First-principles data

Task: estimate the PBEsol on rescaled r2SCAN geometries result for a freestanding nanowire (growth direction [001], diameter 0.41 nm) of HfSi2 in #63 (3 atoms per unit cell, composition HfSi2) (remark: this method missed its lab check on elements' work functions; counted from a Fermi level inside its gap).
Answer: work function Φ 4.14 eV

Task: estimate the PBEsol ΔSCF on r2SCAN+rVV10 geometries result for a C atom (in C4H10Ga; bonded to 3 H and C; one of 2 alike) of reacted GaEt3 (split into C4H10Ga (on Ge) and C2H5 (on Ge)) on clean (100) surface of germanium with p(2×2) ordering of buckled dimers (0.78 nm⁻² coverage) (remark: not checked against measurements; other products may be lower).
Answer: C 1s binding energy shift relative to C bonded to 3 H and C in gas-phase GaEt3 -1.05 eV

Q: What does transition-state theory with Eckart tunneling on PBE0-D3(BJ)//ωB97X-D3(BJ) give for the gas-phase oxidative addition Ir(hfac)(CO)2 + SiH4 → IrH(SiH3)(hfac)(CO)2, hfac = 1,1,1,5,5,5-hexafluoropentane-2,4-dionate (hfac: hexafluoroacetylacetonate) (remark: the same calculation in ωB97M-V missed its lab check on rates; may be far slower at low pressure)?
A: The log10 of the bimolecular rate constant in cm³/(molecule·s) at 100 °C (high-pressure limit) is -20.0, the log10 of the bimolecular rate constant in cm³/(molecule·s) at 200 °C (high-pressure limit) is -18.6, the log10 of the bimolecular rate constant in cm³/(molecule·s) at 300 °C (high-pressure limit) is -17.6 and the log10 of the bimolecular rate constant in cm³/(molecule·s) at 400 °C (high-pressure limit) is -16.9.

Q: What does r2SCAN on HSE06 geometries give for a Tc_Ti center in tetragonal O3SrTi (charge +1, spin 1, about C1 symmetry, nucleus: Ti with 6 O at 1.89 to 2.01 Å, 3.91 Å from the atom with the most spin) (remark: some of the distortion may be the host's own)?
A: The Voronoi spin population of the atom is 0.024 electrons.

Task: estimate the RPBE//r2SCAN+rVV10 result for the etch step (*Si)(*SiF)SiF2 + F2(g) → (*Si)SiF3 + *SiF2 (F2 breaking the Si-Si chain bond; once the site has reacted with 1 F2) on (110) surface of silicon with every outermost atom terminated by a single fluorine atom (simulation box with 1.25 nm² in-plane area) (remark: not checked against measurements).
Answer: energy change on adsorption of the intact reactant (negative if bound) 0.09 eV and ΔEr for the best of the sites examined (separated reactants to product) -6.42 eV

Task: estimate the PBEsol on rescaled r2SCAN geometries result for a freestanding nanowire (growth direction [110], diameter 1.57 nm) of PTa in #109 (58 atoms per unit cell, composition Ta29P29) (remark: partly reconstructed from the ideal cut).
Answer: electronic density of states at the Fermi energy, N(EF) 0.469 states/(eV atom)

Task: estimate the rev-vdW-DF2 result for HI* dissociation into H* and I* on Cl-precovered, Si-terminated tetragonal WSi2(112) (4.8 Cl/nm²) (slab area 1.24 × 10⁻¹⁴ cm² per cell) (remark: not checked against measurements; the surface itself rearranges; the layer rearranges into a higher form than its reference, and a lower one may exist).
Answer: energy change of the surface reaction, each species adsorbed on its own -0.93 eV

Q: What does LAK ΔSCF on r2SCAN geometries give for an In atom (neighbours O at 2.05, 2.11, 2.14, 2.14, 2.25 and 2.48 Å; nearest metal Ga at 3.11 Å) in In-Ga-O in the amorphous phase (In:Ga at. ratio 1:5) (melt-quench model no. 6, without defects) (remark: not checked against measurements; a learned potential made the glass)?
A: The In 3d binding energy relative to the average for indium in the defect-free film is 0.05 eV.

Q: What does r²SCAN give for B incorporated on the Zn sublattice in ZnTe (q = +1)?
A: The distance of the boron atom from its nominal lattice position is 0.00 Å.

Q: What does HSE06+rVV10 on r2SCAN+rVV10 geometries give for one Sr atom on free-standing monolayer 1T-PtSe2 with two Se vacancies, one in each face and as close as they can be (where it lands, in a periodic sheet of 46 atoms)?
A: The energy of the highest occupied state referenced to the atom-side vacuum level is -5.00 eV and the bottom empty electronic level, measured from the vacuum level on the side where the atom sits is -4.10 eV.

Task: estimate the r²SCAN result for a Pd_C center in C in #227 (M_tot = 1 μ_B at q = +1, M_tot = 2 μ_B at q = 0) (remark: the spin is unsure; this method missed its lab check).
Answer: (+1/0) charge transition level above the VBM 1.83 eV and donor ionization energy (+1/0) 2.53 eV

Q: What does DD-RSH-CAM give for a Sb_Al center in Al2MgO4 spinel in #227?
A: The most positive stable charge state is 2 e and the q_min (lowest stable charge state) is -4 e.

Task: estimate the HSE06 on r2SCAN+rVV10 geometries result for polar orthorhombic (Pca21) Hf0.75Zr0.25O2 with Sc on 12.5% of the cation sites and compensating vacancies on 3.12% of the O sites (unstressed, one Hf21Zr7Sc4O62 SQS, uniform polarization inversion, SA-type oxygen displacement across the cation planes, Pbcm structure on the path) (remark: not checked against measurements).
Answer: activation barrier for ferroelectric switching 209.3 meV per formula unit

Q: What does r²SCAN give for an O vacancy with added 2 F near the interface of SiO2 on Si0.75Ge0.25(001) strained to Si (0.4 Å into the a-SiO2 from interface 1) (remark: one site in one model; not checked against measurements)?
A: The energy change upon passivation, with atoms supplied by or released as F2 molecules and the Fermi energy at the center of the Si0.75Ge0.25 bandgap (negative when exothermic) is -8.68 eV and the passivation reaction energy (negative if exothermic) from 2 HF, releasing H2 (Fermi level at mid-gap of Si0.75Ge0.25) is -3.05 eV.

Q: What does GGA-PBEsol give for the band of the rock of CH3 bonded to Si (the 3rd highest in wavenumber of 3 such; one mode per cell) at the reacting site after the step SiMe3(NMe2) → SiMe3* + NMe2* on clean (0001) surface of the β polymorph of Si3N4 (computational cell 1.5 nm² in area) (remark: not checked against measurements; the product may have lower forms)?
A: The out-of-plane IR intensity per cell is 1.2 km/mol.

Q: What does r2SCAN on HSE06 geometries give for Y on Ge's site in rutile GeO2 in P42/mnm (charge +1, spin 1, about C2v symmetry, nucleus: Ge with 6 O at 1.88 to 1.92 Å, 4.3 Å from the atom with the most spin, mean of 4 alike) (remark: the isotropic part lacks core polarization)?
A: The isotropic component of the germanium-73 hyperfine tensor is 1.04 MHz and the uniaxial part (A∥ − A_iso)/2 of the Ge-73 hyperfine tensor is -0.03 MHz.